According to transition-state theory on HSE06-D3(BJ)//r2SCAN+rVV10 with a CCSD(T) cluster correction, the etch step (*O)2SiF2 + COF2(g) → (*O)SiF3 + *OCOF (COF2 breaking the Si-O back bond; once the site has reacted with 1 HF) on OH-functionalized amorphous SiO2 at 4.1 OH/nm² (1.45 nm² slab cell, reaction at the Si with starting bonds of 1.57 and 1.58 Å to F and 1.59 and 1.61 Å to O, of which the 1.61 Å one is cleaved) (remark: r2SCAN+rVV10 missed its lab check on barriers; one patch of a glass that a learned potential made; one site of one small amorphous model; the surface is metastable, as it has a lower form) has a log10 of the reaction rate per free site in s⁻¹ from the gas phase at 1 Torr and 25 °C of -27.9, a log10 of the reaction rate per free site in s⁻¹ from the gas phase at 1 Torr and 250 °C of -15.8, a log10 of the reaction rate per free site in s⁻¹ from the gas phase at 1 Torr and 600 °C of -9.1, a log10(k/s⁻¹) for barrier crossing from the adsorbed state at 25 °C of -25.0, a log10(k/s⁻¹) for barrier crossing from the adsorbed state at 250 °C of -9.6 and a log10(k/s⁻¹) for barrier crossing from the adsorbed state at 600 °C of -1.4.
According to RPBE//rev-vdW-DF2, the reaction Pt(CH3)2(CO)2(g) + 2 SiH3Cl(g) → PtSi(s) + SiCl2(g) + 2 CO(g) + 3 H2(g) + 2 CH3(g) (remark: this method missed its lab check, putting depositions too far uphill) has a reaction energy from total electronic energies of 4.04 eV, a ΔG at 200 °C with each gas at 1 bar of 0.50 eV, a ΔG at 300 °C with each gas at 1 bar of -0.14 eV and a ΔG at 400 °C with each gas at 1 bar of -0.78 eV.
At the B2GP-PLYP-D3(BJ)//ωB97X-D3(BJ) level, the gas-phase dissociative ionization e⁻ + HfF(NMe2) → Hf(NMe2) + F⁺ + 2 e⁻ (remark: not checked against measurements) shows a thermochemical threshold at 0 K of 24.23 eV.
At the r2SCAN meta-GGA level, interstitial O at the Σ5 (210)[001] symmetric tilt grain boundary in L12 Al3Sc (optimal segregation site, A = 1.12 nm² per solute atom) shows a nearest Al neighbour distance from the O solute of 1.83 angstrom, a nearest Sc neighbour distance from the O solute of 2.20 angstrom and a Voronoi cell volume of the O solute of 11.9 Å^3.
At the harmonic transition-state theory on r2SCAN+rVV10//rev-vdW-DF2 level, the reaction Mo(PhMe)* → Mo(cyclo[C(CH2)CHCHCHCHCH])* + H* on Mo(110) (remark: the same calculation in rev-vdW-DF2 missed its lab check on barriers) shows a base-10 logarithm of the forward reaction rate constant in s⁻¹ at 200 °C of 9.0, a base-10 logarithm of the forward reaction rate constant in s⁻¹ at 300 °C of 9.7, a base-10 logarithm of the forward reaction rate constant in s⁻¹ at 400 °C of 10.1 and a log10 kb (s⁻¹ per site, unit coverages) at 300 °C of 1.4.
According to harmonic transition-state theory on r2SCAN+rVV10//rev-vdW-DF2, the dissociation step *HCOOH → *HCO + *OH on the (10-15) facet of Ru (remark: the same calculation in rev-vdW-DF2 missed its lab check on barriers) has a base-10 logarithm of the forward reaction rate constant in s⁻¹ at 200 °C of 8.6, a base-10 logarithm of the forward reaction rate constant in s⁻¹ at 300 °C of 9.4, a base-10 logarithm of the forward reaction rate constant in s⁻¹ at 400 °C of 10.0, a log10 kb (s⁻¹ per site, unit coverages) at 300 °C of -1.7 and a log10 of the reaction probability per gas-surface collision at 300 °C of 0.0.
At the r2SCAN meta-GGA level, Cl bound to the Si vacancy in cubic RuSi (ruthenium monosilicide) (Pm-3m, #221) (Cl adjacent to 8 Ru and 6 Si) (remark: not checked against measurements; the small cell strains the interstitial, raising its energy) shows a vacancy trapping energy of interstitial chlorine neglecting zero-point energy (positive when trapping is favorable) of 4.91 eV and an E_bind(Cl_i–vacancy) incl. ZPE (attraction positive) of 4.93 eV.
According to LC-ωPBE-D3(BJ)/SMD//B3LYP-D4, the aqueous cleavage of the Si-O bond of SiH2(OH)-OSiH3 (a cluster model of hydrogen silsesquioxane) by acid hydrolysis with H3O⁺ (with 3 extra explicit water molecules and 1 M etchant, via an associative route) (remark: this method missed its lab check; the change with temperature is unreliable; probably too high, as the hydronium must stay beside the bond) has a lg(k/s⁻¹) per bond from Eyring theory at 80 °C and c(etchant) = 1 mol/L of -0.5 and a lg(k/s⁻¹) per bond from Eyring theory at 160 °C and c(etchant) = 1 mol/L of 0.2.
According to r2SCAN+rVV10, the band of the bend of SiH bonded to three Si (2 modes per cell) at the reacting site before the step BH3(g) + H* → BH2* + H2(g) (at a surface Ge atom next to Si) on Si(001)-(2×1):H surface (2.4 nm² supercell) has a harmonic wavenumber of the lowest mode in the band of 612 cm⁻¹ and a harmonic wavenumber of the highest mode in the band of 622 cm⁻¹.
At the transition-state theory on HSE06-D3(BJ)//r2SCAN+rVV10 with a CCSD(T) cluster correction level, the reaction N-SiH2Cl* + NH2 → N-SiHCl* + NH3 (hydrogen abstraction by a radical; following N-H* + SiH2Cl2 → N-SiH2Cl* + HCl; the grafted Si is bonded to one NH of the surface) on β-Si3N4(0001) with respective NH2 and NH surface densities of 6.0 and 6.0 nm⁻² (1.50 nm² surface cell) (remark: not checked against measurements) shows a log10(k/s⁻¹) from the adsorbed state at 300 °C of 9.7.
At the PBE0-D3(BJ) on r2SCAN+rVV10 geometries level, one He atom in non-crystalline Zr2Al2O7 (lowest-energy site in one cell, centered 2.29 Å from the nearest atom of the pristine glass, shortest contact He–O 2.38 Å) (remark: not checked against measurements; a learned potential made the glass) shows an incorporation energy E_inc (free-gas reference, negative means bound) of 0.19 eV.
At the LAK on r2SCAN geometries level, an O atom (bonded to 1 Ga and 2 Zn; 3.43 Å from the defect) at an O vacancy holding two H (charge +2; as one H on metal and a hydroxyl; the missing O was bonded to 1 Ga and 3 Zn; nearest metals Ga at 1.9 Å, Zn at 1.9 Å, Zn at 2.1 Å, Zn at 2.8 Å and Zn at 3.3 Å) in a-GaZnO (Ga:Zn = 1:2) (remark: such values missed their lab check; a learned potential made the glass; the sign means little, as η is near 1) shows a C_Q (e²qQ/h) of ¹⁷O of -4.01 MHz.
At the one-shot HSE06 on r2SCAN+rVV10 orbitals and geometries level, an unsupported 8-cation-layer (110) slab cleaved from ferroelectric o-ZrO2 (Pca21) (polar along c, each face carrying 1 H2O per 37 Å² surface cell) (remark: the same calculation in r2SCAN+rVV10 missed its lab check) shows a specific surface energy (mean of both faces, relative to the crystal and free H2O at 0 K) of 0.7 J m-2 and an energy of adsorption on the initially bare film, per H2O (negative when energetically favoured) of -1.985 eV.
According to HSE06 on r2SCAN+rVV10 geometries, P42/nmc tetragonal ZrO2:(Nb,N), Nb on 12.5% of cation sites, N on 6.25% of anion sites (0 GPa, Zr28Nb4O60N4 quasirandom supercell, single configuration) (remark: not checked against measurements) has a HOMO offset relative to the polar orthorhombic Pca2_1 phase, with levels aligned at the anions of -0.12 eV and a conduction band minimum relative to that of the polar Pca21 phase (aligned at the anions) of 0.27 eV.
According to harmonic transition-state theory on r2SCAN+rVV10//rev-vdW-DF2, the reaction SiN* → N* + Si* on Ni/Si-terminated NiSi(111) (remark: the same calculation in rev-vdW-DF2 missed its lab check on barriers) has a base-10 logarithm of the forward reaction rate constant in s⁻¹ at 200 °C of 3.7, a base-10 logarithm of the forward reaction rate constant in s⁻¹ at 300 °C of 5.3 and a base-10 logarithm of the forward reaction rate constant in s⁻¹ at 400 °C of 6.5.
According to r2SCAN+rVV10, the reaction Si-O + HBr → Si-Br + H-O of one molecule with one Si-O bond in phosphosilicate glass (P/Si molar ratio 0.125, simulated as Si32P4O74) (saddle-point geometry for one typical bond, originally r(Si–O) = 1.62 Å, θ(Si–O–Si) = 148°, CN(attacked Si) = 4 O, CN(leaving O) = 2 Si) (remark: the glass is a bond-switching model) has a separation between the Si under attack and the departing O of 1.85 angstrom, a d(Si–Br) between the attacked atom and the Br from the molecule of 2.61 angstrom, a Br–H distance (Br from the molecule, H the transferred atom) of 1.95 angstrom and an O···H distance (leaving atom to transferred atom) of 1.04 angstrom.
According to HSE06 on r2SCAN geometries, an O atom (bonded to 1 In, 1 Ga and 2 Zn; 2.81 Å from the defect) at an O vacancy holding one H (charge +1; as H on metal; the missing O was bonded to 1 In, 1 Ga and 2 Zn; nearest metals Ga at 1.9 Å, Zn at 2.0 Å, In at 2.1 Å, Zn at 2.6 Å and Ga at 3.5 Å) in amorphous InGaZnO4 (cooled at 270 K/ps) (remark: such values missed their lab check; a learned potential made the glass) has a C_Q (e²qQ/h) of ¹⁷O of -3.42 MHz.
At the optB88-vdW//rev-vdW-DF2 level, the breakdown of the acetylacetonate complex Al(CH3CH(CH2)CH3)2(acac) into Al(CH3CH(CH2)CH3)(acac) and CH3CH(CH2)CH3 (all adsorbed) on the aluminum/nickel-terminated (110) face of NiAl (acac: acetylacetonate) (remark: the same calculation in rev-vdW-DF2 missed its lab check) shows an energy barrier for the surface reaction from the adsorbed initial state of 0.65 eV and an ETS − E(gas-phase reactant) of -0.67 eV.
At the r2SCAN+rVV10 level, the reaction SiH2(g) + H* → SiH3* (insertion in a surface bond) at a surface Si atom on H-saturated 4H-SiC(0001) (surface cell area 0.98 nm²) (remark: not checked against measurements; no saddle was found) shows an E_act, measured from the start of the reaction coordinate of 0.00 eV.
At the PW6B95-D3(BJ)//ωB97X-D3(BJ) level, the gas-phase protolysis RhCp(CO)2 + HCOOH → Rh(HCOO)(CO)2 + CpH (remark: the same calculation in ωB97M-V missed its lab check on activation energies; part of the path wasn't followed, so the barrier may be higher) shows an activation enthalpy at 298 K relative to the separated reactants on the singlet surface of 97.7 kJ mol⁻¹.
According to r2SCAN+rVV10//rev-vdW-DF2, the Al(CH3CH(CH2)CH3)F adsorbate on the CoAl(110) slab with a terminating layer of Al and Co (remark: the same calculation in rev-vdW-DF2 missed its lab check; the slab's lower magnetic state isn't used) has a formation energy w.r.t. Al(s) + CH4(g) + HF(g) + H2(g) of -0.33 eV.
At the HSE06 on r2SCAN geometries level, an O atom (bonded to 1 In and 3 Zn; 3.08 Å from the defect) at an O vacancy holding one H (charge +1; as H on metal; the missing O was bonded to 1 In, 1 Ga and 2 Zn; nearest metals Ga at 1.8 Å, Zn at 2.0 Å, In at 2.1 Å, Zn at 2.7 Å and Zn at 3.0 Å) in amorphous 5:1:6 indium-gallium-zinc oxide (remark: such values missed their lab check; a learned potential made the glass) shows a C_Q (e²qQ/h) of ¹⁷O of 4.16 MHz.
According to r2SCAN+rVV10 with HSE06 band edges, Mo-site Al in α-molybdenum(IV) telluride (remark: a charge may not be stable; this method missed its lab check) has a lowest stable charge state q of -2 e.
At the PBEsol + Kubo-Greenwood level, randomly distributed substitutional Al on Nb sites in tetragonal Al3Nb (niobium trialuminide) (I4/mmm, #139) (3.1 point defects per 100 sites of the D0₂₂ lattice, corresponding to 12% of the niobium sites, atomic motion neglected, mean over crystal directions) (remark: not checked against measurements; may be somewhat high, as the method gives the perfect crystal a resistivity too; the host has few or slow carriers, so it may be off severalfold) shows a ρ_res of 281 μΩ cm and a specific residual resistivity of the defects ρ0/c of 90 μΩ cm per % of sites.